1. Ag$_2$Cl$_4$Fe (Cmmm): r2SCAN+rVV10 crystallographic density D$_x$ 4.32 g/cm3, ΔE vs. competing phases 28 meV/atom, cohesive energy E$_c$ 3.21 eV atom⁻¹
2. Ce$_4$La$_3$Th$_4$ (I4/mmm): r²SCAN crystallographic density D$_x$ 9.38 g/cm3, ΔE vs. competing phases 56 meV/atom, cohesive energy E$_c$ 4.62 eV atom⁻¹, DOS at E$_F$ 1.69 per eV per atom
3. C$_2$FeN$_2$Sr$_2$ (I4/mmm): r²SCAN crystallographic density D$_x$ 3.96 g/cm3, ΔE vs. competing phases 112 meV/atom, cohesive energy E$_c$ 5.22 eV atom⁻¹, DOS at E$_F$ 0.11 per eV per atom
4. CdCu$_6$O$_8$ (Fm$\bar{3}$m): r²SCAN crystallographic density D$_x$ 5.40 g/cm3, ΔE vs. competing phases 59 meV/atom, cohesive energy E$_c$ 3.90 eV atom⁻¹, DOS at E$_F$ 0.42 per eV per atom
5. K4Li3As7Te7O42 (P3): r²SCAN crystallographic density D$_x$ 4.17 g/cm3, ΔE vs. competing phases 22 meV/atom, cohesive energy E$_c$ 3.97 eV atom⁻¹
6. As$_3$AuMo$_3$Rb$_2$ (P2$_1$/m): r2SCAN+rVV10 crystallographic density D$_x$ 6.49 g/cm3, ΔE vs. competing phases 117 meV/atom, cohesive energy E$_c$ 3.93 eV atom⁻¹, DOS at E$_F$ 0.34 per eV per atom
7. Br$_7$NP$_2$ (C2): r2SCAN+D4 crystallographic density D$_x$ 3.29 g/cm3, ΔE vs. competing phases 28 meV/atom
8. AlCeGe$_2$Li (P3m1): GGA-PBE crystallographic density D$_x$ 4.89 g/cm3, ΔE vs. competing phases 66 meV/atom, cohesive energy E$_c$ 3.82 eV atom⁻¹
9. CoNi$_2$Pt (I4/mmm): r²SCAN crystallographic density D$_x$ 12.91 g/cm3, ΔE vs. competing phases 30 meV/atom, cohesive energy E$_c$ 5.00 eV atom⁻¹, DOS at E$_F$ 1.05 per eV per atom
10. BaFFeO$_2$ (P4/mmm): GGA-PBE crystallographic density D$_x$ 6.07 g/cm3, ΔE vs. competing phases 203 meV/atom, cohesive energy E$_c$ 5.10 eV atom⁻¹, DOS at E$_F$ 0.22 per eV per atom
11. Cl$_3$NaTl$_2$ (I4/mmm): r2SCAN+rVV10 crystallographic density D$_x$ 5.16 g/cm3, ΔE vs. competing phases 52 meV/atom, cohesive energy E$_c$ 3.10 eV atom⁻¹
12. perovskite KCuF3 (I4/mcm): r²SCAN crystallographic density D$_x$ 4.00 g/cm3, ΔE vs. competing phases -32 meV/atom, cohesive energy E$_c$ 3.87 eV atom⁻¹
13. Cl$_4$TcTl (C2/m): r²SCAN crystallographic density D$_x$ 4.89 g/cm3, ΔE vs. competing phases 79 meV/atom, cohesive energy E$_c$ 3.28 eV atom⁻¹
14. IrPtSiSnSr (P4/nmm): r²SCAN crystallographic density D$_x$ 10.44 g/cm3, cohesive energy E$_c$ 5.41 eV atom⁻¹, DOS at E$_F$ 0.313 per eV per atom
15. Cs$_2$F$_6$KLa (Fm$\bar{3}$m): r²SCAN crystallographic density D$_x$ 4.05 g/cm3, ΔE vs. competing phases 34 meV/atom, cohesive energy E$_c$ 4.67 eV atom⁻¹
16. B$_2$CrMn (Pmc2$_1$): GGA-PBE crystallographic density D$_x$ 6.37 g/cm3, ΔE vs. competing phases 34 meV/atom, cohesive energy E$_c$ 5.61 eV atom⁻¹, DOS at E$_F$ 0.63 per eV per atom
17. CaLi$_4$S$_3$ (P$\bar{4}$3m): r2SCAN+rVV10 crystallographic density D$_x$ 1.58 g/cm3, ΔE vs. competing phases 459 meV/atom, cohesive energy E$_c$ 3.54 eV atom⁻¹
18. CuPdSn (Pnma): r²SCAN crystallographic density D$_x$ 9.95 g/cm3, ΔE vs. competing phases 146 meV/atom, cohesive energy E$_c$ 3.94 eV atom⁻¹, DOS at E$_F$ 0.30 per eV per atom
19. Cl$_2$Hf$_2$Os (I4/mmm), without spin polarization: r2SCAN+rVV10 crystallographic density D$_x$ 10.75 g/cm3, cohesive energy E$_c$ 6.06 eV atom⁻¹, DOS at E$_F$ 0.80 per eV per atom
20. CoNi$_3$V (Cm): GGA-PBE crystallographic density D$_x$ 8.49 g/cm3, ΔE vs. competing phases 71 meV/atom, cohesive energy E$_c$ 5.07 eV atom⁻¹, DOS at E$_F$ 1.33 per eV per atom
21. LaFe2Ge2 (I4/mmm): r²SCAN crystallographic density D$_x$ 7.18 g/cm3, cohesive energy E$_c$ 4.64 eV atom⁻¹, DOS at E$_F$ 0.552 per eV per atom
22. elpasolite CeCs$_2$F$_6$Na: r²SCAN crystallographic density D$_x$ 4.63 g/cm3, cohesive energy E$_c$ 4.70 eV atom⁻¹
23. Ce2Mn2Cu15 (R-3m): GGA-PBE crystallographic density D$_x$ 8.19 g/cm3, ΔE vs. competing phases 50 meV/atom, cohesive energy E$_c$ 3.69 eV atom⁻¹, DOS at E$_F$ 1.24 per eV per atom
24. Hg$_4$LiMgTb (Amm2): r²SCAN crystallographic density D$_x$ 10.96 g/cm3, ΔE vs. competing phases 28 meV/atom, DOS at E$_F$ 0.31 per eV per atom